DFT results

Crystal; Case; Method; Remark; Result
Si(111), with one H on each top Si atom; etch step (*Si)GeHCl2 + H(g) → *Si• + GeH2Cl2(g) (H• breaking the last Ge-Si back bond, from the Ge side), 1.15 nm² cell; HSE06-D3(BJ)//r2SCAN+rVV10; its k-points omit Γ, so the gap may be too wide; "calculated thin-slab energy gap before the reaction step, taking surface states into account 1.85 eV; slab valence band maximum (VBM) including surface states, relative to vacuum, before reaction -5.78 eV; lowest unoccupied orbital energy of the initial slab on the absolute vacuum scale -3.93 eV; calculated band gap Eg of the thin slab after reaction (surface states included, any gas-phase product removed) 1.51 eV; highest occupied orbital energy ε_HOMO of the slab relative to E_vac (post-step, any volatile product removed) -5.30 eV; vacuum-referenced energy of the slab's lowest unoccupied state after reaction and desorption of any volatile product -3.78 eV"
amorphous SiO2 with a surface OH density of 4.1 nm⁻²; "reaction O-H* + O-Sn(OH)3* → (O)2Sn(OH)2* + H2O (condensation; following O-H* + SnCl4 → O-SnCl3* + HCl and then O-SnCl3* + H2O → O-SnCl2(OH)* + HCl and then O-SnCl2(OH)* + H2O → O-SnCl(OH)2* + HCl and then O-SnCl(OH)2* + H2O → O-Sn(OH)3* + HCl; the grafted Sn is bonded to one O and one OH of the surface), 1.45 nm² surface cell"; r2SCAN+rVV10; one patch of a glass that a learned potential made; "calculated E_LUMO − E_HOMO of the thin slab before the step (surface states counted) 5.43 eV; calculated band gap Eg of the thin slab with surface states at the transition-state geometry 5.33 eV; calculated thin-slab Eg including surface states after reaction and desorption of any gaseous byproduct 4.97 eV"